Relaxed structures from a DFT study of RuH(PF3)4 adsorbed on Al/Ru-terminated RuAl(110)

They can include metastable forms and reference structures, such as a clean host or a free molecule. Learned potentials proposed many of the starting structures, and made any amorphous part.

A slab (Al56F12HP4Ru57), relaxed in rev-vdW-DF2 with the first 56 atoms held:
130
Lattice="14.6617 0 0 -4.8872 12.0953 0 0 0 25" pbc="T T F"
Al 3.665 0 6
Al 10.996 0 6
Ru 1.222 0.864 6
Ru 8.553 0.864 6
Al 6.109 1.728 6
Al 13.44 1.728 6
Ru 3.665 2.592 6
Ru 10.996 2.592 6
Al 1.222 3.456 6
Al 8.553 3.456 6
Ru -1.222 4.32 6
Ru 6.109 4.32 6
Al 3.665 5.184 6
Al 10.996 5.184 6
Ru 1.222 6.048 6
Ru 8.553 6.048 6
Al -1.222 6.912 6
Al 6.109 6.912 6
Ru 3.665 7.776 6
Ru 10.996 7.776 6
Al 1.222 8.639 6
Al 8.553 8.639 6
Ru -1.222 9.503 6
Ru 6.109 9.503 6
Al -3.665 10.367 6
Al 3.665 10.367 6
Ru 1.222 11.231 6
Ru 8.553 11.231 6
Al 0 0 8.116
Al 7.331 0 8.116
Ru 4.887 0.864 8.116
Ru 12.218 0.864 8.116
Al 2.444 1.728 8.116
Al 9.774 1.728 8.116
Ru 0 2.592 8.116
Ru 7.331 2.592 8.116
Al 4.887 3.456 8.116
Al 12.218 3.456 8.116
Ru 2.444 4.32 8.116
Ru 9.774 4.32 8.116
Al 0 5.184 8.116
Al 7.331 5.184 8.116
Ru -2.444 6.048 8.116
Ru 4.887 6.048 8.116
Al 2.444 6.912 8.116
Al 9.774 6.912 8.116
Ru 0 7.776 8.116
Ru 7.331 7.776 8.116
Al -2.444 8.639 8.116
Al 4.887 8.639 8.116
Ru 2.444 9.503 8.116
Ru 9.774 9.503 8.116
Al 0 10.367 8.116
Al 7.331 10.367 8.116
Ru -2.444 11.231 8.116
Ru 4.887 11.231 8.116
Al 3.664 0.006 10.222
Ru 1.216 0.878 10.229
Ru 8.547 0.863 10.205
Al 6.106 1.736 10.214
Al 13.445 1.732 10.249
Ru 3.653 2.601 10.23
Ru 11.003 2.579 10.205
Al 8.556 3.457 10.194
Ru -1.207 4.3 10.234
Ru 6.112 4.338 10.195
Al 3.662 5.177 10.248
Al 11.004 5.175 10.201
Ru 1.238 6.03 10.235
Ru 8.559 6.052 10.204
Al -1.221 6.91 10.201
Al 6.115 6.915 10.215
Ru 3.672 7.765 10.208
Ru 10.993 7.776 10.21
Al 1.22 8.636 10.2
Al 8.552 8.645 10.197
Ru -1.229 9.511 10.21
Ru 6.106 9.503 10.206
Al -3.67 10.372 10.21
Al 3.66 10.362 10.196
Ru 1.219 11.239 10.208
Ru 8.536 11.238 10.195
Al 6.101 12.094 10.217
Al 1.221 3.458 10.256
Al 7.343 0.012 12.339
Ru 4.912 0.836 12.319
Ru 12.221 0.859 12.318
Al 2.454 1.711 12.307
Al 9.788 1.705 12.322
Ru 7.367 2.608 12.29
Al 4.938 3.426 12.267
Al 12.203 3.488 12.318
Ru 9.763 4.312 12.288
Al 7.33 5.209 12.322
Al -0.054 5.259 12.283
Ru 4.889 6.049 12.316
Ru 12.185 6.064 12.3
Al 2.407 6.932 12.324
Al 9.756 6.897 12.347
Ru -0.02 7.808 12.298
Ru 7.346 7.806 12.289
Al -2.462 8.629 12.346
Al 4.889 8.625 12.332
Ru 2.449 9.505 12.286
Ru 9.76 9.487 12.289
Al 0.025 10.364 12.335
Al 7.322 10.383 12.328
Ru -2.413 11.196 12.313
Ru 4.864 11.201 12.29
Al -4.865 12.045 12.269
Ru -0.06 2.537 12.605
Ru 2.52 4.356 12.605
H 0.876 3.949 13.374
F 12.446 1.139 14.501
F 4.564 5.914 14.501
P -0.598 1.846 14.72
P 3.353 4.631 14.718
Ru 1.686 2.799 14.764
F 4.406 1.009 15.039
F -2.427 11.732 15.038
P 2.862 1.132 15.445
F 14.365 0.513 15.564
F 4.505 3.897 15.562
F 13.357 2.782 15.815
F 2.709 5.61 15.814
P 1.323 3.316 16.888
F 3.075 0.829 16.98
F 0.435 4.576 17.189
F 0.609 2.285 17.836
F 2.534 3.641 17.835
